Computed values

formula  space group  system  functional  remark  result
trigonal Mg2 Sb2 Sr1  P-3m1  temperature: 300  r2SCAN  -  r2SCAN Boltzmann-transport lattice thermal conductivity κl along the best-conducting direction at 300 K 7.80 W/m·K; Tr(κL)/3 of the isotopically pure material at 300 K (BTE, r2SCAN functional) 7.68 W/m·K; 4ph scattering rate Γ_4ph normalised by the total rate for heat-carrying modes at 300 K (BTE with r2SCAN force constants) 11.8 %; Λ at κ_cum/κL = 0.5 (r2SCAN phonon BTE, 300 K) 45.1 nm; r2SCAN-BTE κl ∥ a at 300 K 7.80 W/m·K; lattice thermal cond. κ_latt ∥ b (T = 300 K, r2SCAN, Boltzmann eq.) 7.80 W/m·K
CoTiO3  R-3  temperature: 300  r2SCAN  without scattering by spins  r2SCAN Boltzmann-transport lattice thermal conductivity κl along the best-conducting direction at 300 K 9.02 W/m·K; Tr(κL)/3 of the isotopically pure material at 300 K (BTE, r2SCAN functional) 9.03 W/m·K; r2SCAN-BTE κl ∥ a at 300 K 9.02 W/m·K; lattice thermal cond. κ_latt ∥ b (T = 300 K, r2SCAN, Boltzmann eq.) 9.02 W/m·K; phonon thermal conductivity along the c axis at 300 K from r2SCAN Boltzmann transport calculations 9.01 W/m·K